Calculated properties

With HSE06, we obtain for ordered RbTa0.5Nb0.5O3 in Imm2, no. 44 (under +3.38% shear between [010] and [100]) a mean nearest-neighbour (NN) spacing of 2.076 angstrom, a shortest center-to-vertex distance in the O coordination polyhedron of 1.855 angstrom and a first-shell O bond distance (max.) of 2.007 angstrom. Calculations on a sheet of In2Si2P3Br3 (on the lattice of Al2Si2P3Br3) with HSE06 yield a mean nearest-neighbour (NN) spacing of 2.243 angstrom, a height difference Δz between the highest and lowest atoms of 4.130 angstrom and a ⟨dNN⟩ (In site, 3-fold coordination) of 2.425 angstrom. With r²SCAN+D3(BJ), we obtain for CuN2 in R-3m, no. 166 (fixed CuO2 cell) a mean nearest-neighbour (NN) spacing of 1.900 angstrom and a ⟨dNN⟩ (N site, 3-fold coordination) of 1.900 angstrom. With HSE06, we obtain for Ruddlesden-Popper Ba2ZrO4 in I4/mmm (+4.5% shear strain between [001] and [100]) a mean nearest-neighbour (NN) spacing of 2.250 angstrom and a first-shell Ba bond distance (max.) of 3.003 angstrom. With r²SCAN+rVV10, we obtain for TiSn2S6 in P-31m, no. 162 (fixed HfSn2S6 cell) a mean nearest-neighbour (NN) spacing of 2.506 angstrom and a ⟨dNN⟩ (Ti site, 6-fold coordination) of 2.486 angstrom. With HSE06, we obtain for orthorhombic zinc silicon nitride (under +1.8% shear between [100] and [010]) a mean nearest-neighbour (NN) spacing of 1.812 angstrom, a shortest center-to-vertex distance in the N coordination polyhedron of 1.731 angstrom and a first-shell N bond distance (max.) of 1.753 angstrom. With HSE06, we obtain for Cd4ZnHgSe5Te in Cm (+3% uniaxial strain along [001], other dimensions held) a mean nearest-neighbour (NN) spacing of 2.645 angstrom, a shortest center-to-vertex distance in the Hg coordination polyhedron of 2.690 angstrom and a first-shell Hg bond distance (max.) of 2.805 angstrom. With r2SCAN, we obtain for CuIn2Bi in R3m, no. 160 (+2.4% biaxial (0001) strain at constant perpendicular cell length) a mean nearest-neighbour (NN) spacing of 2.774 angstrom, a shortest center-to-vertex distance in the Bi coordination polyhedron of 2.764 angstrom and a first-shell Bi bond distance (max.) of 3.280 angstrom. With HSE06, we obtain for Ti4PdPtNi2Si4 in Pm (on the lattice of Hf4PdPtNi2Si4) a mean nearest-neighbour (NN) spacing of 2.516 angstrom and a ⟨dNN⟩ (Ti site, 10-fold coordination) of 2.798 angstrom. With r2SCAN, we obtain for TiTlBr6 in R-3, no. 148 (fixed TiInBr6 cell) a mean nearest-neighbour (NN) spacing of 2.555 angstrom and a ⟨dNN⟩ (Tl site, 6-fold coordination) of 2.942 angstrom. Calculations on Hf5ZrSe3 in R3, no. 146 (fixed Hf5ZrS3 cell) with r2SCAN yield a mean nearest-neighbour (NN) spacing of 2.642 angstrom and a ⟨dNN⟩ (Se site, 6-fold coordination) of 2.646 angstrom. With r2SCAN, we obtain for CaAu2Al in P63/mmc (on the lattice of CaCu2Al) a mean nearest-neighbour (NN) spacing of 2.663 angstrom and a ⟨dNN⟩ (Au site, 10-fold coordination) of 2.856 angstrom. Calculations on ordered Hf0.5Ti0.5S0.5SeTe0.5 in Pm, no. 6 (under +2.25% shear between [001] and [010]) with r²SCAN+D3(BJ) (remark: doubtful: the cells may differ in a second way, such as a distortion that only some of them made, so their differences needn't come from the stated change) yield a mean nearest-neighbour (NN) spacing of 2.543 angstrom, a shortest center-to-vertex distance in the Hf coordination polyhedron of 2.507 angstrom and a first-shell Hf bond distance (max.) of 2.872 angstrom. Calculations on CN6O in Pnma (+2.25% biaxial strain in the (001) plane, other dimensions held) with r²SCAN+D3(BJ) yield a mean nearest-neighbour (NN) spacing of 1.180 angstrom, a shortest center-to-vertex distance in the C coordination polyhedron of 1.218 angstrom and a first-shell C bond distance (max.) of 1.218 angstrom. With PBEsol, we obtain for ScPtCo2 in P4/mmm, no. 123 (magnetic moments in a 90° spiral) a mean nearest-neighbour (NN) spacing of 2.663 angstrom. With r2SCAN, we obtain for LuYTl6 in P4/mmm, no. 123 (under +1.5% shear between [100] and [001]) a mean nearest-neighbour (NN) spacing of 3.298 angstrom, a shortest center-to-vertex distance in the Lu coordination polyhedron of 3.288 angstrom and a first-shell Lu bond distance (max.) of 3.339 angstrom.